{"compound": "Si2GeSn", "space_group": "P3m1, No. 156", "system": "under uniaxial strain of +1.5% in the [0001] direction", "method": "MACE-MPA-0 (machine-learned potential)", "strain energy Es [meV atom⁻¹]": 1.894, "uniaxial stress (tension positive) [GPa]": 1.630}
{"compound": "α-GeTe", "space_group": "R3m", "method": "mBJ", "conduction-band effective mass [m_0]": 0.17}